Simulation summary

1. Al₂Pt in Fm3̄m, free-standing wire, 0.46 nm across and running along [110],, 4 atoms/cell, cell formula Al₃Pt: r²SCAN mean relative bond-length change Δd/d0 on relaxing the ideal bulk-truncated structure -5.7 %, greatest width of the nanowire between atomic centres 3.5 Å
2. ZrSi₂ in Cmcm, free-standing wire, 0.42 nm across and running along [100],, 3 atoms/cell, cell formula ZrSi₂: r²SCAN (remark: magnetic here, unlike the bulk, perhaps spuriously) mean relative bond-length change Δd/d0 on relaxing the ideal bulk-truncated structure -8.9 %, greatest width of the nanowire between atomic centres 2.7 Å
3. CoSi in P2₁3, free-standing wire, 1.32 nm across and running along [111],, 98 atoms/cell, cell formula Co₄₉Si₄₉: r²SCAN (remark: magnetic here, unlike the bulk, perhaps spuriously) mean relative bond-length change Δd/d0 on relaxing the ideal bulk-truncated structure -0.5 %, greatest width of the nanowire between atomic centres 12.2 Å
4. TiSi₂ in Cmcm, free-standing wire, 1.23 nm across and running along [001],, 30 atoms/cell, cell formula Ti₁₀Si₂₀: r²SCAN mean relative bond-length change Δd/d0 on relaxing the ideal bulk-truncated structure -0.7 %, greatest width of the nanowire between atomic centres 11.6 Å
5. HfSi₂ in Cmcm, free-standing wire, 0.82 nm across and running along [001],, 12 atoms/cell, cell formula Hf₄Si₈: r²SCAN (remark: magnetic here, unlike the bulk, perhaps spuriously) mean relative bond-length change Δd/d0 on relaxing the ideal bulk-truncated structure -1.4 %, greatest width of the nanowire between atomic centres 7.3 Å
6. OsSi in Pm3̄m, free-standing wire, 0.97 nm across and running along [110],, 24 atoms/cell, cell formula Os₁₂Si₁₂: r²SCAN mean relative bond-length change Δd/d0 on relaxing the ideal bulk-truncated structure -1.4 %, greatest width of the nanowire between atomic centres 8.8 Å
7. TiAl in P4/mmm, free-standing 1.14 nm diameter [110] nanowire, indices of the four-atom cell, 18 atoms per repeat, as Al9Ti9: r²SCAN (remark: magnetic here, unlike the bulk, perhaps spuriously) mean relative bond-length change Δd/d0 on relaxing the ideal bulk-truncated structure -0.9 %, greatest width of the nanowire between atomic centres 10.8 Å
8. HfAl₃ in I4/mmm, free-standing wire, 1.28 nm across and running along [110],, D0_22, 42-atom repeat unit (Al₃₁Hf₁₁): r²SCAN mean relative bond-length change Δd/d0 on relaxing the ideal bulk-truncated structure -1.2 %, greatest width of the nanowire between atomic centres 11.4 Å